Computed values

BaPdAuIn2 (P4/nmm) / r²SCAN / reflectance (450 nm): 49 % / reflectance (550 nm): 66 % / reflectance (633 nm): 70 % / reflectance (650 nm): 71 %
Mg2Ag2Ga3 (C2/m) / r²SCAN / reflectance (450 nm): 74 % / reflectance (550 nm): 72 % / reflectance (633 nm): 72 % / reflectance (650 nm): 72 %
intermetallic Nb14PdPt (Cmmm) / r²SCAN / reflectance (450 nm): 55 % / reflectance (550 nm): 65 % / reflectance (633 nm): 67 % / reflectance (650 nm): 67 %
Nb4WGe3 (niobium tungsten germanide) (I4/mcm) / r²SCAN / reflectance (450 nm): 51 % / reflectance (550 nm): 54 % / reflectance (633 nm): 56 % / reflectance (650 nm): 56 %